Ta2VC3 in Immm, orthorhombic, (010) surface, slab thickness = 6.5 Å
functional: PBE
remark: doubtful: it includes the strain energy of another functional's geometry
E_surf: 1.48 J m⁻²

Co2Cu in P-3m1, trigonal, (11-20) surface, slab thickness = 3.7 Å
functional: MACE-MPA-0 (machine-learned potential)
E_surf: 2.23 J m⁻²

zircon-type BNbO4, (110) surface, slab thickness = 6.7 Å
functional: PET-OMAD-S (machine-learned potential)
E_surf: 1.43 J m⁻²

beta-Ge3N4 in P63/m, (0001) surface, 7.7 Å film
functional: SevenNet-0 (machine-learned potential)
E_surf: 1.82 J m⁻²

ε-hafnium dihydride, (100) surface, slab thickness = 3.5 Å
functional: LDA (VWN)
remark: doubtful: it includes the strain energy of another functional's geometry
E_surf: 1.98 J m⁻²

orthorhombic NiGe in Pnma, (010) surface, 7.0 Å film
functional: PET-OMat-S (machine-learned potential)
E_surf: 1.36 J m⁻²

YScInN3 in C2/m, monoclinic, (100) surface, slab thickness = 4.9 Å
functional: PET-OMat-S (machine-learned potential)
E_surf: 2.43 J m⁻²

body-centered cubic gold, (111) surface, slab thickness = 8.4 Å
functional: EAM (force field)
E_surf: 1.12 J m⁻²
expt.: Au (Fm-3m): mean surface energy 1.41 J/m² (near melting point)

MgAg2La in Fm-3m, cubic, (110) surface, slab thickness = 10.1 Å
functional: PBEsol
E_surf: 0.86 J m⁻²

Li4PH in I4_1/a, tetragonal, (001) surface, slab thickness = 12.1 Å
functional: PBEsol
E_surf: 0.73 J m⁻²

ordered Mg0.25Cd0.25Zn0.5S in P3m1, trigonal, (11-20) surface, slab thickness = 9.8 Å
functional: PBE
remark: doubtful: it includes the strain energy of another functional's geometry
E_surf: 0.36 J m⁻²

ordered Hf0.5Ti0.5O2 in Pmn2_1, orthorhombic, (100) surface, slab thickness = 5.8 Å
functional: SevenNet-l3i5 (machine-learned potential)
E_surf: 0.33 J m⁻²